Calculations on the (101) La2Au surface in Pnma, #62 (terminated by a half layer of La, with Au beneath) with DFT (r2SCAN) yield a work function of 2.91 eV.
Calculations on the (100) surface of Li2Ca in Fd-3m (ending in half a plane of Li over Ca) with DFT (r2SCAN) yield a work function of 2.89 eV.
With DFT (r2SCAN), we obtain for the (0001) Hf5Al3N surface in P63/mcm, #193 (Hf2N-terminated, with Hf3Al3 beneath) a work function of 3.05 eV.
Calculations on the (100) A15 Zr3Sn surface (terminated by a half layer of Zr, with Zr2Sn beneath) with DFT (r2SCAN) yield a work function of 3.59 eV.
Calculations on the (101) Fe2AuAl3 surface in P4/mmm, #123 (terminated by a half layer of Al, with AuAl beneath) with DFT (r2SCAN) yield a work function of 4.25 eV.
Calculations on the (111) L12 TiIr3 surface (TiIr3-terminated, with TiIr3 beneath) with DFT (r2SCAN) yield a work function of 5.01 eV.
Calculations on the (210) Mg2Rh5GeB2 surface in P4/mbm, #127 (Mg-terminated, with RhGe (out of Rh3Ge) and Mg beneath) with DFT (r2SCAN) yield a work function of 4.41 eV.
With DFT (r2SCAN), we obtain for the (0001) Hf2AlN surface in R-3m, #166 (Hf-terminated, with N beneath) a work function of 4.62 eV.